First-principles data

formula & space group & system & theory & EA [eV] \\
\hline
C14H16CdN2O6S & C2/c, no. 15 & (010) surface, terminated by 2 H (out of H2S), with 2 C (out of C6H4O4), 2 H, a half-occupied layer of C, 2 H, C4H4O4 (out of C6H4O4), S (out of H2S) and C2N2 beneath, from the bulk band edges & r2SCAN+rVV10 & 2.22 \\